First-principles data

With r2SCAN, we obtain for tetragonal molybdenum germanide Mo5Ge3 [I4/mcm] a hyperbolic window width ΔE of 0.00 eV, a CIELAB chroma C*_ab of 1, a color coordinate L* of 80, an a* of -1, a CIELAB b* of -1 and a plasma energy (minimum over polarisation directions) of 3.03 eV.

With r2SCAN, we obtain for orthorhombic Ta4GeC2 [Cmcm] a hyperbolic window width ΔE of 0.00 eV, a CIELAB chroma C*_ab of 5, a color coordinate L* of 79, an a* of -1, a CIELAB b* of 5 and a plasma energy (minimum over polarisation directions) of 2.93 eV.

Calculations on tetragonal tantalum molybdenum carbide Ta4MoC4 [I4/m] with r2SCAN yield a hyperbolic window width ΔE of 0.00 eV, a CIELAB chroma C*_ab of 3, a color coordinate L* of 78, an a* of 0.00, a CIELAB b* of 3 and a plasma energy (minimum over polarisation directions) of 3.37 eV.

Calculations on orthorhombic tantalum oxide Ta3O2 [Aem2] with r2SCAN+rVV10 yield a hyperbolic window width ΔE of 0.00 eV, a CIELAB chroma C*_ab of 5, a color coordinate L* of 76, an a* of 0.00, a CIELAB b* of 5 and a solar-weighted absorptance of a planar surface of 52 %.

With r2SCAN, we obtain for Zr4Ga2S [C2/m] a hyperbolic window width ΔE of 0.00 eV, a CIELAB chroma C*_ab of 3, a color coordinate L* of 76, an a* of 1, a CIELAB b* of 3 and a plasma energy (minimum over polarisation directions) of 3.09 eV.

With r2SCAN, we obtain for orthorhombic Cu2GeTe3 (copper germanium telluride) [Imm2] a hyperbolic window width ΔE of 0.00 eV, a CIELAB chroma C*_ab of 4, a color coordinate L* of 64.4, an a* of -3, a CIELAB b* of -3 and a solar-weighted absorptance of a planar surface of 64 %.

Calculations on PrRh6Ge4 [P-6m2] with r2SCAN yield a hyperbolic window width ΔE of 0.00 eV, a CIELAB chroma C*_ab of 2, a color coordinate L* of 77, an a* of 2, a CIELAB b* of 0.0 and a plasma energy (minimum over polarisation directions) of 2.90 eV.

Calculations on tetragonal intermetallic LaAu3In4 [P4/mmm] with r2SCAN+rVV10 yield a hyperbolic window width ΔE of 0.00 eV, a CIELAB chroma C*_ab of 3, a color coordinate L* of 81, an a* of 1, a CIELAB b* of -2 and a plasma energy (minimum over polarisation directions) of 3.82 eV.

Calculations on orthorhombic Hf2Sb3Te [Pnnm] with r2SCAN+rVV10 yield a hyperbolic window width ΔE of 0.00 eV, a CIELAB chroma C*_ab of 1, a color coordinate L* of 76, an a* of 0.00, a CIELAB b* of 1 and a plasma energy (minimum over polarisation directions) of 1.76 eV.

Calculations on trigonal intermetallic LiLa3Al2 [P-3m1] with r2SCAN yield a hyperbolic window width ΔE of 0.00 eV, a CIELAB chroma C*_ab of 3, a color coordinate L* of 80.2, an a* of 2, a CIELAB b* of -3 and a plasma energy (minimum over polarisation directions) of 1.82 eV.

With r2SCAN, we obtain for orthorhombic intermetallic MgIr6Al5 [Immm] a hyperbolic window width ΔE of 0.00 eV, a CIELAB chroma C*_ab of 4, a color coordinate L* of 72.6, an a* of 1, a CIELAB b* of 4 and an ω_p,mid/ω_p,max (principal values) of 1.

Calculations on rhombohedral palladium selenide Pd3Se2 [R32] with r2SCAN yield a hyperbolic window width ΔE of 0.00 eV, a CIELAB chroma C*_ab of 7, a color coordinate L* of 82, an a* of -2, a CIELAB b* of 7 and a plasma energy (minimum over polarisation directions) of 3.38 eV.